With r2SCAN ΔSCF on r2SCAN+rVV10 geometries, we obtain for a surface Ti atom (bonded to 5 O, and to O of the adsorbate; 0.6 Å below the adsorbate-free surface's top heavy atom) beside intact adsorbed AlMe2(OiPr) on clean anatase TiO2(101) (0.86 nm⁻² coverage) (remark: its lab check passed, but had no case like this; less sure, as electrons probably drifted into a level that the hole pulls down; less sure for a transition metal in a compound) a Ti 2p3/2 binding energy shift relative to the substrate peak of -0.05 eV and a final-state contribution to the Ti 2p3/2 core-level shift relative to the substrate peak of 0.01 eV.
Calculations on a surface Ti atom (bonded to H and 8 Si, and to C of the adsorbate; level with the adsorbate-free surface's top heavy atom; one of 2 alike) beside intact adsorbed Ti(OiPr)4 on pristine C54 TiSi2(001) (0.64 nm⁻² coverage) with RPBE ΔSCF on r2SCAN+rVV10 geometries (remark: its lab check passed, but had no case like this; the thin slab distorts; the surface is metastable, as it has a lower form) yield a Ti 2p3/2 binding energy shift relative to the substrate peak of 0.41 eV.